{"compound": "orthorhombic Ti-W-Al compound Ti6W5Al", "space_group": "Immm, #71", "system": "-3% [100] uniaxial strain", "method": "PBEsol", "density of states within about 0.4 eV of the Fermi energy [states/eV per atom]": 1.142, "energy difference ΔE with respect to the unstrained lattice [meV/atom]": 6.245, "tension-positive uniaxial stress [GPa]": -3.642}
{"compound": "monoclinic Ti4CoSe8 (titanium cobalt selenide)", "space_group": "C2/m, #12", "method": "PBEsol", "density of states within about 0.4 eV of the Fermi energy [states/eV per atom]": 0.523, "spin polarisation in the vicinity of the Fermi level [%]": -6.05, "largest on-site spin moment [Bohr magnetons]": 0.795}
{"compound": "orthorhombic Ti-Nb-Al compound TiNbAl6", "space_group": "Cmme, #67", "system": "pressurized to 2 GPa", "method": "LDA (VWN)", "density of states within about 0.4 eV of the Fermi energy [states/eV per atom]": 0.313}
{"compound": "trigonal Sn4S5Te3", "space_group": "P3m1, #156", "system": "+2% [1-100] uniaxial strain", "method": "rev-vdW-DF2", "density of states within about 0.4 eV of the Fermi energy [states/eV per atom]": 0.351, "energy difference ΔE with respect to the unstrained lattice [meV/atom]": 1.618, "tension-positive uniaxial stress [GPa]": 1.092}